Simulation summary

r2SCAN+rVV10 run on Tl₂BiAuBr₆ [P1] finished: nearest-neighbour bond length d(Au–Br) = 2.42 angstrom, nearest-neighbour bond length d(Bi–Br) = 2.75 angstrom, nearest-neighbour bond length d(Tl–Au) = 3.18 angstrom, nearest-neighbour bond length d(Tl–Br) = 3.21 angstrom
r²SCAN run on Bi12SiO20 [I23] finished: nearest-neighbour bond length d(Si–O) = 1.65 angstrom, nearest-neighbour bond length d(Bi–O) = 2.08 angstrom